Simulation summary

Task: estimate the rev-vdW-DF2//r²SCAN+rVV10 result for the reaction Zn* + Cl* + Hacac(g) → Zn(acac)* + HCl(g) at a top Zn atom (originally bonded to 4 Cl) on exposed (100) plane of delta-phase ZnCl2 (1.82 nm² slab cell) (remark: not checked against measurements).
Answer: energy of reaction for ligand uptake 0.43 eV

Q: What does ωB97M-V/SMD//B3LYP-D4 give for the aqueous cleavage of the Sc-O bond of Sc(OH)2(H2O)-OSc(OH)2(H2O) (a cluster model of Sc2O3) by H3PO4 (3 further explicit waters, etchant at 1 mol/L, a path on which the metal first binds the new group) (remark: this method missed its lab check; includes the metal's uptake of water; the metal may hold too few waters; forms with a further bridge, which can be much lower, were left out)?
A: The free energy of the pre-reaction complex with respect to the isolated reactants at 25 °C is -94.2 kJ/mol, the ΔG‡(TS1) vs. separated reactants (Sc–O formation, 25 °C) is -90.7 kJ/mol, the Gibbs free energy of the intermediate (bond intact, new non-water ligand on the metal) relative to the separated reactants at 25 °C is -150.3 kJ/mol, the free energy of the second transition state (Sc–O bond breaking) relative to the isolated reactants at 25 °C is -93.1 kJ/mol and the ΔG of the product complex vs. separated reactants (25 °C) is -101.2 kJ/mol.

Q: What does r²SCAN ΔSCF give for a Zn atom (neighbours O at 1.94, 1.96 and 2.10 Å; H at 1.57 Å; nearest metal Zn at 2.82 Å; 1.57 Å from the defect) at an O vacancy holding one H (charge -1; as H on metal; the missing O was bonded to 1 In and 3 Zn; nearest metals In at 1.4 Å, Zn at 1.8 Å, Zn at 2.1 Å, Zn at 2.7 Å and Zn at 3.3 Å) in amorphous In-Zn oxide (In:Zn = 1:3) (remark: not checked against measurements; a learned potential made the glass; it may ionize in a larger cell; metals trap two of the electrons, and in HSE06 such forms are almost never as stable as charge +1; without the cell's charged background, about 0.2 eV higher per unit of positive charge)?
A: The Zn 2p XPS binding energy shift vs. the mean over Zn atoms in the defect-free film is -0.07 eV.

Task: estimate the rev-vdW-DF2 result for the band of the Mo-C stretch of C bonded to Mo and O (the lower in wavenumber of 2 such; one mode per cell) at the reacting site after the step Mo(CO)6 → Mo(CO)5* + CO on β-Si3N4(0001) with 6.0 NH2 and 6.0 NH per nm² (1.5 nm² cell) (remark: such values missed their lab check in r2SCAN+rVV10; the product may have lower forms).
Answer: ω_harm 421 cm-1

Q: What does r²SCAN on HSE06 geometries give for C on O's site in HfO2 [Pca21] (charge +3, spin 1/2, on the O site with 4 Hf at a mean 2.18 Å, about C1 symmetry) (remark: the electron may be partly the host's own)?
A: The total spin population on the C atoms is 0.57 electrons, the total spin population on the Hf atoms is 0.16 electrons and the total spin population on the O atoms is 0.27 electrons.

Q: What does transition-state theory on CCSD(T)//PBE0-D3(BJ) give for the gas-phase reaction Ta(iPr)F4 → TaHF4 + propene (remark: not checked against measurements)?
A: The common logarithm of the unimolecular rate coefficient in the high-pressure limit (s⁻¹), 200 °C is -3.2, the common logarithm of the unimolecular rate coefficient in the high-pressure limit (s⁻¹), 300 °C is -0.5 and the common logarithm of the unimolecular rate coefficient in the high-pressure limit (s⁻¹), 400 °C is 1.5.

Task: estimate the HSE result for wurtzite GaN with Zn on 2.08% of the cation sites and O on 2.08% of the anion sites (unstressed, disorder represented by a single Ga47ZnN47O quasirandom cell) (remark: this method missed its lab check).
Answer: calculated energy gap (counting any defect levels) 3.1 eV

Q: What does B2GP-PLYP-D3(BJ)//ωB97X-D3(BJ) give for the gas-phase ion-pair formation e⁻ + AlF2Br → AlFBr⁺ + F⁻ + e⁻ (remark: not checked against measurements)?
A: The 0 K thermochemical threshold energy is 11.19 eV.

Task: estimate the a collision-limit estimate on ωB97M-V//PBE0-D3(BJ) result for the gas-phase reaction Sb(OEt)3 → Sb(OEt)2 + OEt (remark: not checked against measurements).
Answer: log10 of the upper limit to the high-pressure-limit rate constant (s⁻¹) at 200 °C -15.0, log10 of the upper limit to the high-pressure-limit rate constant (s⁻¹) at 300 °C -8.9 and log10 of the upper limit to the high-pressure-limit rate constant (s⁻¹) at 400 °C -4.6

Task: estimate the B3LYP-D4/C-PCM result for the first transition state in the aqueous cleavage of the Si-O bond of Si(OH)F2-OSi(OH)3 (a cluster model of SiO2) by acid hydrolysis with H3O⁺ (3 further explicit waters, etchant at 1 mol/L, associative path; at this point: Si-O forms).
Answer: d(Si–O) for the bond to the leaving group 1.599 Å, magnitude of the unstable-mode frequency 65 cm-1, forming Si–O bond distance 2.574 Å and angle between the incoming and leaving groups at the reaction center 78 degrees

Q: What does transition-state theory on PBE0-D3(BJ) give for the gas-phase reaction TeH(iBu) → Te + isobutane (remark: not checked against measurements; the products need a change of spin)?
A: The common logarithm of the unimolecular rate coefficient in the high-pressure limit (s⁻¹), 200 °C is -4.3, the common logarithm of the unimolecular rate coefficient in the high-pressure limit (s⁻¹), 300 °C is -1.3 and the common logarithm of the unimolecular rate coefficient in the high-pressure limit (s⁻¹), 400 °C is 0.9.

Q: What does scalar-relativistic r²SCAN give for the isolated neutral C–Nb diatomic system (lowest electronic state found, classical scattering, repulsive part of the potential, Nb projectile on a stationary C target, lab-frame energy) (remark: not checked against measurements)?
A: The Sn at 874 eV is 428 eV Å², the Sn at 2621 eV is 767 eV Å², the Sn at 8735 eV is 1190 eV Å² and the Sn at 26205 eV is 1560 eV Å².

Q: What does scalar-relativistic PBE0 give for the isolated neutral K–Ca diatomic system (collision treated classically, repulsive wall only, lowest state found, as a function of relative translational energy) (remark: not checked against measurements)?
A: The MTCS at 100 eV is 3.75 Å², the MTCS at 300 eV is 2.05 Å², the MTCS at 1000 eV is 0.950 Å² and the MTCS at 3000 eV is 0.416 Å².

Q: What does optB88-vdW//r²SCAN+rVV10 give for the reaction O-H* + HfCp2Cl2 → O-Hf(C5H5)2Cl* + HCl (HfCp2Cl2 = dichlorobis(cyclopentadienyl)hafnium) on TiN(111) terminated by a full O overlayer where the next N plane would sit, with one H per three O (in-plane cell area 0.93 nm²) (remark: r2SCAN+rVV10 missed its lab check on barriers; a lower path may exist)?
A: The activation energy from the adsorbed state is 1.45 eV and the energy of the transition state with respect to the separated reactants is 0.28 eV.

Task: estimate the RPBE//rev-vdW-DF2 result for Rh(CH2CHCH2)(CO)2(ads) on Rh(111) (remark: the same calculation in rev-vdW-DF2 missed its lab check on binding energies).
Answer: ΔG of adsorption at 200 °C and a pressure of 10 Pa, harmonic adsorbate model -0.19 eV, ΔG of adsorption at 300 °C and a pressure of 10 Pa, harmonic adsorbate model 0.10 eV and ΔG of adsorption at 400 °C and a pressure of 10 Pa, harmonic adsorbate model 0.39 eV

Task: estimate the transition-state theory on rev-vdW-DF2//r²SCAN+rVV10 result for HfCl4 adsorbed on a full inhibitor layer of acetic acid (bound by AcOH → C2H3O2* + ½ H2; 7.4 per nm²) on clean tungsten (110) surface (in-plane cell area 1.48 nm²) (remark: not checked against measurements; with estimated vibrations).
Answer: Arrhenius Ea for molecular desorption at 250 °C 0.74 eV, log10 k_des (k_des in s⁻¹) for desorption of the intact molecule at 150 °C 9.5, log10 k_des (k_des in s⁻¹) for desorption of the intact molecule at 250 °C 11.2 and log10 k_des (k_des in s⁻¹) for desorption of the intact molecule at 350 °C 12.3

Q: What does ωB97M-V//ωB97X-D3(BJ) give for gaseous MoHCl2⁺ (cation of: dichlorohydridomolybdenum)?
A: The ground-state multiplicity is 3.

Task: estimate the r²SCAN result for an O atom (bonded to 4 In; 2.57 Å from the defect) at an O vacancy (charge +2; the missing O was bonded to 4 In; nearest metals In at 2.3 Å, In at 2.4 Å, In at 2.5 Å, In at 2.6 Å and In at 3.6 Å) in a-InGaZnO (In:Ga:Zn = 3:1:1) (remark: such values missed their lab check; a learned potential made the glass).
Answer: nuclear quadrupole coupling constant C_Q of ¹⁷O -2.25 MHz and asymmetry parameter η of the electric field gradient tensor 0.26

Task: estimate the CCSD(T)//ωB97X-D3(BJ) result for the gas-phase dissociative ionization e⁻ + Pd(allyl)F → Pd(allyl)⁺ + F + 2 e⁻ (remark: not checked against measurements).
Answer: 0 K thermochemical threshold energy 10.87 eV

Q: What does LDA give for anatase TiO2 with 1 Mg for Ti and 1 interstitial Mg in 8 formula units (lowest arrangement found, stress-free, space group P1, the ideal anatase cell's axes a ≤ b, single domain at 0 K and fixed strain) (remark: the same calculation in r2SCAN+rVV10 missed its lab check; the cell is polar, so this may be a frozen ferroelectric's response)?
A: The dielectric constant along a between fields of ±1 MV/cm is 46.9, the field-induced polarization along a at 1 MV/cm (stiffer sense) is 3.88 μC/cm2, the a-axis stored energy density U at 1 MV/cm for the stiffer polarity is 1.92 J/cm³, the induced polarization P_ind (1 MV/cm, E ∥ a, softer sense) is 4.24 μC/cm2 and the a-axis stored energy density U at 1 MV/cm for the softer polarity is 2.18 J/cm³.

Task: estimate the transition-state theory on ωB97M-V//PBE0-D3(BJ) result for the gas-phase reaction Ti(NiPr2)4 → TiH(NiPr2)3 + iPrN=CMe2 (remark: not checked against measurements).
Answer: common logarithm of the unimolecular rate coefficient in the high-pressure limit (s⁻¹), 200 °C -8.0, common logarithm of the unimolecular rate coefficient in the high-pressure limit (s⁻¹), 300 °C -4.2 and common logarithm of the unimolecular rate coefficient in the high-pressure limit (s⁻¹), 400 °C -1.5

Q: What does r²SCAN on r²SCAN+rVV10 geometries give for reacted Hf(NMe2)4 (turned into C8H25HfN4 (with H from the slab, on O and Ti)) on surface-hydroxylated anatase TiO2(001) (4.7 OH_t/nm²) (coverage 0.78 × 10¹⁴ cm⁻²) (remark: the real surface's full reconstruction is left out; other products may be lower)?
A: The E_vac(with adsorbate) − E_vac(without adsorbate) is -1.04 eV.

Task: estimate the RPBE result for C segregated to the coincidence interface between Ru(0001) and Ta-terminated TaN(0001) in the WC structure (area per solute 1.01 nm², supercell with 16:13 surface cells, rotation angle 13.9°, in-plane strains in TaN of 2.2% and 2.2%) (remark: the same calculation in r2SCAN missed its lab check; an idealized interface, with no sites tried inside the TaN; the conductor would break within itself first).
Answer: Δ(2γ_int) per solute atom in the Rice-Wang model, solute on the Ru fracture surface (negative = embrittling) 0.54 eV

Task: estimate the LAK result for D022-Ga3Ti [I4/mmm, No. 139] (cell and coordinates from the r²SCAN meta-GGA).
Answer: Sharvin conductance per unit area through the (001) plane 0.493 ×10¹⁵ S/m², Sharvin conductance per unit area through the (100) plane 0.546 ×10¹⁵ S/m², Sharvin conductance per unit area through the (110) plane 0.498 ×10¹⁵ S/m², Sharvin conductance per unit area through the (101) plane 0.546 ×10¹⁵ S/m² and Sharvin conductance per unit area through the (111) plane 0.503 ×10¹⁵ S/m²